{"formula": "RuCp2 adsorbed on fluorinated wurtzite ZnO(10-10), with 11.9 F per nm²", "case": "undissociated, 0.75 molecules/nm²", "xc": "r2SCAN+rVV10", "remark": "the surface is metastable, as it has a lower form; a bond of the surface opens", "slab deformation energy [eV]": 1.39, "deformation energy of the adsorbate [eV]": 0.30, "interaction energy of the deformed adsorbate and surface [eV]": -3.01, "nonlocal correlation contribution to the adsorption energy (dispersion) [eV]": -0.47}